Simulation summary

monolayer of MoS2, then modified (S replaced by 2 O: 2.9 per nm²), recoil ejection of O from the surface, kick along the outward normal to the O atom, which has 1 O-Mo bond to the surface and is outermost, 1.40 nm² cell at 0 K, one trajectory after a recoil of 7.327 eV | r2SCAN molecular dynamics | E_kin,⊥ of the O atom at 6.16 fs 4.66 eV | E_kin,⊥ of the O atom at 14.32 fs 2.47 eV | E_kin,⊥ of the O atom at 25.3 fs 1.28 eV | E_kin,⊥ of the O atom at 39.79 fs 0.69 eV | E_kin,⊥ of the O atom at 60.45 fs 0.40 eV
amorphous HfO2 with 6.7 OH per nm², band of the Si-O stretch of O bonded to Hf and Si (one mode per cell) at the reacting site after the step O-H* + SiMe3(NMe2) → O-SiMe3* + HNMe2, 1.2 nm² cell | r2SCAN+rVV10 (remark: one small patch, and a learned potential made the glass; the product may have lower forms) | average length of the bonds undergoing the stretching vibration 1.634 Å | bond-projected interatomic force constant in Cartesian coordinates 24.5 eV/Å² | contribution of the assigned motion to the band 76 %
W(110) surface with a 1/2 ML (2×1) oxygen overlayer in threefold sites, C atom (in C2H5S; bonded to 3 H and C) of reacted EtSH (split into C2H5S (on W) and H (on W)), coverage 0.88 per nm² | r2SCAN ΔSCF on r2SCAN+rVV10 geometries (remark: not checked against measurements; other products may be lower) | core-level C 1s binding-energy shift (relative to C bonded to 3 H and C in gaseous EtSH, after adding the adsorbate-free surface's work function) -0.95 eV | initial-state part of the C 1s shift (relative to C bonded to 3 H and C in gaseous EtSH, after adding the adsorbate-free surface's work function) 0.98 eV | final-state (screening) part of the C 1s shift (relative to C bonded to 3 H and C in gaseous EtSH, after adding the adsorbate-free surface's work function) -1.93 eV
intermediate of the gas-phase ligand exchange PtH(CH3)(cod) + SiH4 → PtH2(cod) + SiH3CH3, singlet, whose only reacting bonds are the old Pt-C and the new Pt-H; cod: 1,5-cyclooctadiene | r2SCAN-D4//ωB97X-D3(BJ) (remark: not checked against measurements) | enthalpy relative to the separated reactants at 298 K -16.9 kJ mol⁻¹
interstitial H near the interface of Si2N2O on Si(001), 5.6 Å into the Si from interface 1, bonded to 2 Si at charge +1, bonded to 1 Si at charge -1 | TASK (remark: one site in one model; its depth differs with its charge; the same calculation in HSE06 missed its lab check) | (+1/-1) charge transition level above the Si VBM 0.63 eV
glassy GeS2, reaction S-S + H2 → S-H + H-S of one molecule with one S-S bond, at one 2.05 Å bond picked for a low transition state and as typical, with the attacked S bonded to 1 S and 1 Ge, and the leaving S to 1 S and 1 Ge at an angle of 100° to the bond | transition-state theory on r2SCAN+rVV10 (remark: not checked against measurements; a learned potential made the glass; other bonds change too; may be several orders of magnitude too high; includes a lasting rearrangement of the glass; no tunnelling or back reaction) | log10 per-bond rate (s⁻¹, equilibrated with 1 bar of gas, 25 °C) -29.5
α-cristobalite SiO2(101) surface with 4.9 single silanol groups/nm², reaction La-O-H* + AlMe3 → La-O-AlMe2* + CH4 (next cycle's ligand exchange; following O-H* + LaCp3 → O-La(C5H5)2* + CpH and then O-La(C5H5)2* + H2O → O-La(C5H5)(OH)* + CpH and then O-La(C5H5)(OH)* + H2O → O-La(OH)2* + CpH; the grafted La is bonded to two O and two OH of the surface), 1.63 nm² cell | rev-vdW-DF2//r2SCAN+rVV10 (remark: not checked against measurements; the starting surface has a lower form) | reactant Ead (negative for exothermic adsorption) -1.77 eV | reaction energy after byproduct desorption, relative to the separated reactants -1.82 eV | ΔE from infinitely separated reactants to infinitely separated products for the best of the sites tested -1.98 eV | energy of the adsorbed products relative to the separated reactants, prior to desorption -1.91 eV | desorption energy E_des of the gaseous product 0.09 eV
vanadium carbide (No. 225), B_{i} migration | r2SCAN (remark: not checked against measurements; run without spin, though r2SCAN would give the crystal moments) | Em (3D diffusion, without ZPE) 2.24 eV | Em (3D diffusion, with ZPE) 2.24 eV
diamond-cubic germanium (No. 227), silicon–carbon defect pair (Si_{Ge}–C_{Ge}), at the measured lattice, charge 0, C3v symmetry, local vibrational mode: the highest of 4, mainly a stretch of Si-C | r2SCAN | mode kinetic energy fraction on the defect C 0.84 | mode kinetic energy fraction on the defect Si 0.15 | angle between ⟨111⟩ and the displacement of the defect C atom 0 °
C-type yttrium oxide, nitrogen–fluorine defect pair (N_{O}–F_{O}), charge +1, spin 1/2, about C1 symmetry, nucleus: O with 4 Y at 2.25 to 2.36 Å, 2.99 Å from the atom with the most spin | PBEsol on HSE06 geometries | isotropic ¹⁷O hyperfine constant A_iso -2.11 MHz | anisotropic part b of the ¹⁷O hyperfine interaction (A∥ = a_iso + 2b) -3.68 MHz | eQV_zz/h at the ¹⁷O nucleus -0.57 MHz | N↑ − N↓ in the atom's Voronoi cell 0.022 electrons
bare (111)B face of InAs reconstructed with 2×2 periodicity, reaction PH2C(CH3)3(g) → PHC(CH3)3* + H* (dissociative adsorption) at two atoms of one trimer (bare As and bare As), 1.92 nm² cell | transition-state theory on r2SCAN+rVV10 (remark: this method missed its lab check on barriers; a lower path may exist) | log10 of the rate constant in s⁻¹ from the adsorbed state at 400 °C 2.9 | log10 of the rate constant in s⁻¹ from the adsorbed state at 550 °C 4.8 | log10 of the rate constant in s⁻¹ from the adsorbed state at 700 °C 6.1
7-layer stack of H-MoTe2 in AbA BcB CaC AbA BcB CaC AbA stacking, sites lettered from the bottom, anions in capitals | optB86b-vdW (remark: not checked against measurements; sensitive to the choice of valence shells) | interlayer binding energy per van der Waals gap 24.98 meV/Å^2